Calculated properties

Ba2SrCaO4 in P2/m, point defect Vac_Ca (q = 0), 32-atom cell, from the pure elements | DFT-PBEsol | ΔE_f: 7.31 eV
CdHg4Zn3Te8 in Cmm2, point defect Hg_i (q = 0), 32-atom cell, from the pure elements | TM (remark: doubtful: it includes the strain energy of another functional's geometry) | ΔE_f: 0.99 eV
Y5Co2Cu in Fmmm, point defect Cu_Co (q = 0), 32-atom cell, from the pure elements | DFT-PBEsol (remark: doubtful: it relaxed to a cell whose proportions differ from the given one's by over 8%) | ΔE_f: 0.20 eV
PdCuSn2 in P-3m1, neutral Sn-on-Pd antisite, 36-atom cell, from the pure elements | DFT-PBEsol (remark: doubtful) | ΔE_f: 1.81 eV